Simulation summary

We ran harmonic transition-state theory on RPBE//rev-vdW-DF2 on SiClI3_ads → SiI3_ads + Cl_ads on silicon-terminated Mo3Si(110) (remark: only an estimate, as no saddle converged; further bonds break past the saddle) and found that its log10 of the forward rate constant in s⁻¹ at 200 °C is 3.7, its log10 of the forward rate constant in s⁻¹ at 300 °C is 5.4, its log10 of the forward rate constant in s⁻¹ at 400 °C is 6.6, its log10 of the backward rate constant in site⁻¹ s⁻¹ at 300 °C and unit coverages is 2.3 and its log10 of the reaction probability per gas-surface collision at 300 °C is -5.3.